DFT results

Formula; Space group; System; Method; Remark; Largest on-site spin moment [μB]; measured
lead nickel tungstate (Pb₂NiWO₆); Fm3̄m, No. 225; ε_[001] = +2%, uniaxial; hybrid DFT (HSE06); -; 1.747; -
tantalum vanadium oxide TaVO₄; P2₁/c, No. 14; -; DFT (PBEsol); doubtful; 1.736; -
cesium strontium nickel fluoride Cs₄SrNi₃F₁₂; R3̄m, No. 166; -; DFT (r2SCAN); -; 1.760; -
molysite (FeCl3); R-3; -; rVV10; -; 3.687; ordered moment = 4.3 μB (for Fe, 4.2 K)
W2CoAg; Pmmm; on the lattice of Ru2CoAg; DFT (PBE); doubtful; 0.195; -
scandium gold iron oxide ScAu₂FeO₄; C2/m, No. 12; under biaxial strain of +1% in the (001) plane; DFT (PBEsol); -; 3.761; -
hafnium vanadium nitride HfVN₂; P4/mmm, No. 123; opposite spins on successive (001) layers; DFT (PBEsol); doubtful; 0.920; -
intermetallic LuVHg; Fmm2, No. 42; -; DFT (r2SCAN); -; 2.648; -